GaN (gallium nitride), Li interstitial defect, lowest-energy configuration for each charge state / DD-r²SCAN (remark: not checked against measurements) / charge-state +1 relaxation volume, Fermi level pinned to the valence band edge: 4.8 Å3 / relaxation volume at charge +1, Fermi level at the bottom of the conduction band: 10.9 Å3 / slope of defect formation energy vs. (001) biaxial tensile strain, charge state +1, Fermi level at VBM: -129 meV/% / formation energy change per unit tensile strain under [100] uniaxial stress, q = +1, EF at the valence band maximum: -43 meV/%
β-silicon nitride [P63/m, #176], substitutional Ir impurity at the Si site, lowest-energy configuration for each charge state / DFT (r2SCAN) (remark: the spin is unsure; not checked against measurements) / charge-state -1 relaxation volume, Fermi level pinned to the valence band edge: 9.1 Å3 / relaxation volume at charge -1, Fermi level at the bottom of the conduction band: 6.8 Å3
Si2N2O (disilicon dinitride oxide) [Cmc21, #36], O on the N site paired with O on the N site, lowest-energy configuration for each charge state / DFT (r2SCAN) (remark: not checked against measurements) / charge-state -2 relaxation volume, Fermi level pinned to the valence band edge: 11.9 Å3 / relaxation volume at charge -2, Fermi level at the bottom of the conduction band: -9.4 Å3 / slope of defect formation energy vs. (001) biaxial tensile strain, charge state -2, Fermi level at VBM: -111 meV/% / formation energy change per unit tensile strain under [100] uniaxial stress, q = -2, EF at the valence band maximum: -10 meV/%
β-Ga2O3 [C2/m], Al on Ga's site, in its lowest form at each charge / DD-r²SCAN (remark: not checked against measurements) / relaxation volume in charge state 0: -3.2 Å3 / biaxial strain coefficient of the formation energy, (001) plane, tensile strain positive, charge state q = 0: 58 meV/% / dE_f/dε (uniaxial stress ∥ [100], tensile ε > 0, q = 0): 12 meV/%